First-principles data

Task: estimate the HSE06-D3(BJ)//r2SCAN+rVV10 result for the reaction [C7H5O2]* + HfCl4 → Cl* + [C7H5O2]HfCl3* at a full inhibitor layer of benzoic acid (bound by PhCOOH + OH* → C7H5O2* + H2O; 5.0 per nm²) on OH-terminated amorphous HfO2 (6.7 OH nm⁻²) (in-plane cell area 1.19 nm²) (remark: not checked against measurements; from a constrained structure, not a true saddle; one patch of a glass that a learned potential made).
Answer: apparent activation energy relative to the separated reactants 3.05 eV and energy barrier with respect to the adsorbed state 3.59 eV